Crystal & Space group & Method & Remark & V/N [Å³/atom] \\
\hline
AgCd2GaSe4 & Fmm2, no. 42 & HSE & - & 27.0 \\
Cu4Zn3 & C2/m, no. 12 & PET-MAD-S 1.6 (machine-learned potential) & - & 12.3 \\
BaSr4Ca8 & C2/m, no. 12 & GGA-PBEsol & - & 45.3 \\
Ba2CuP2O8 & C2/m, no. 12 & HSE & not the ground state & 16.1 \\
HfTa2Si2 & P4/mbm & GGA-PBEsol & - & 16.0 \\
Nb2CoSi2 & C2/m, no. 12 & MACE-MPA-0 (machine-learned potential) & - & 14.2 \\
Pt4AgPdGe2 & Cm, no. 8 & HSE & - & 15.5 \\
TaMoSe4 & Pmma & r²SCAN+D3(BJ) & - & 21.3 \\
Al2PAs & R-3m & GGA-PBEsol & - & 17.0 \\
SrSbO2Cl & P21/m & SevenNet-0 (machine-learned potential) & - & 22.1 \\
CaScSe2 & P4/nmm, no. 129 & PET-MAD-S 1.6 (machine-learned potential) & - & 23.1 \\
Sc2Pd2Pb & P4/mbm & MS0 & - & 19.4 \\
Sc4PAsBiSb & Imma & GGA-PBEsol & - & 22.0 \\
La2Al2Pb3Ge & P3m1, no. 156 & r²SCAN & doubtful: it relaxed to a cell whose proportions differ from the given one's by over 8% & 28.6 \\
dihafnium sulfide (Hf2S) & P63/mmc, no. 194 & r²SCAN & - & 19.4 \\
Rh3Sn4 & P-1 & SevenNet-0 (machine-learned potential) & - & 20.3 \\